Simulation summary

R$\bar{3}$ CaPdF$_{6}$(11$\bar{2}$0) contacted by Im$\bar{3}$m Nb(100), coincidence cell 2 / r2SCAN+rVV10 with HSE06 band edges (remark: this method failed a lab check: a barrier's change between two metals on one substrate) / n-SBH 0.554 eV / p-SBH 3.88 eV